DFT results

[DFT-PBEsol] (10-10)-oriented wurtzite ZnS surface (space group P6_3mc, No. 186), film thickness 6.6 Å: mean NN distance = 2.242 Å, film thickness t from the outermost nuclear positions = 4.752 Å, min. internuclear distance = 2.204 Å
[rVV10] rhombohedral B2CTe (space group R3m, No. 160), two-dimensional crystal, 4-layer: mean NN distance = 1.801 Å, out-of-plane distance between the outermost atoms = 21.82 Å, average spacing between neighboring layers = 6.244 Å
[DFT-PBEsol] (100)-oriented tetragonal LiRbS surface (space group P4/nmm, No. 129), film thickness 6.5 Å: mean NN distance = 2.686 Å, film thickness t from the outermost nuclear positions = 4.649 Å, min. internuclear distance = 2.362 Å
[DFT-PBEsol] Co, slab model of the (0001) surface, thickness ~12 Å, Ru replacing the outermost Co atoms: mean NN distance = 2.444 Å, out-of-plane distance between the outermost atoms = 10.11 Å, nearest-neighbour separation between a substitutional atom and the host film = 2.511 Å
[DFT-PBEsol] (100)-oriented tetragonal NbSiAs surface (space group P4/nmm, No. 129), film thickness 10.4 Å: mean NN distance = 2.564 Å, film thickness t from the outermost nuclear positions = 8.691 Å, min. internuclear distance = 2.431 Å
[DFT (r2SCAN)] (11-20)-oriented rhombohedral SnGeSSe surface (space group R3m, No. 160), film thickness 6.0 Å: mean NN distance = 2.455 Å, film thickness t from the outermost nuclear positions = 3.895 Å, min. internuclear distance = 2.327 Å
[DFT-PBEsol] (010)-oriented orthorhombic Sn8AuPd surface (space group C222, No. 21), film thickness 11.6 Å: mean NN distance = 2.767 Å, film thickness t from the outermost nuclear positions = 8.576 Å, min. internuclear distance = 2.725 Å
[DFT-PBEsol] (100)-oriented orthorhombic Fe2LaAsN surface (space group Cmcm, No. 63), film thickness 7.7 Å (remark: doubtful): mean NN distance = 2.035 Å, film thickness t from the outermost nuclear positions = 5.875 Å, min. internuclear distance = 1.704 Å